Simulation summary

r2SCAN gives Ag2BeCl4 (R-3) a density of 3.35 g/cm3 and a cohesive energy (E_coh) of 3.14 eV per atom. r2SCAN+rVV10 predicts that LiPdZrTe₄ (P3m1, trigonal) has a density of 6.59 g/cm3, a signed distance to the hull of all other phases (positive above) of 85 meV per atom, a cohesive energy (E_coh) of 3.90 eV per atom and a density of states at the Fermi level of 0.67 per eV per atom. PBE gives CsYRu₄As₄ (P4/mmm, tetragonal) a density of 7.14 g/cm3, a signed distance to the hull of all other phases (positive above) of 16 meV per atom, a cohesive energy (E_coh) of 4.93 eV per atom and a density of states at the Fermi level of 0.45 per eV per atom. r2SCAN gives PdAsSe (Pca2₁, orthorhombic) a density of 7.46 g/cm3, a signed distance to the hull of all other phases (positive above) of -44 meV per atom, a cohesive energy (E_coh) of 3.55 eV per atom and a density of states at the Fermi level of 0.55 per eV per atom. Experimentally, PdAsSe (kalungaite, Pa-3) has a density of 7.59 g/cm³ (calculated from X-ray cell, natural mineral). r2SCAN predicts that cubic magnesium dioxide has a density of 3.31 g/cm3, a signed distance to the hull of all other phases (positive above) of 121 meV per atom and a cohesive energy (E_coh) of 4.33 eV per atom. In the lab, it shows a density of 3.3 g/cm³ and a cohesive energy of 303.6 kcal/mol (single crystal, atomization enthalpy at 298.15 K). r2SCAN predicts that ScZrNi₂Sn₂ (P-4m2, tetragonal) has a density of 7.09 g/cm3, a signed distance to the hull of all other phases (positive above) of 12 meV per atom, a cohesive energy (E_coh) of 4.95 eV per atom and a density of states at the Fermi level of 0.73 per eV per atom. r2SCAN predicts that DyFeNiSi₂ (I-4m2, tetragonal) (non-spin-polarized) has a density of 7.60 g/cm3 and a density of states at the Fermi level of 0.432 per eV per atom. PBEsol gives TiRe₄OsN₂ (P3m1, trigonal) a density of 17.58 g/cm3 and a density of states at the Fermi level of 0.48 per eV per atom.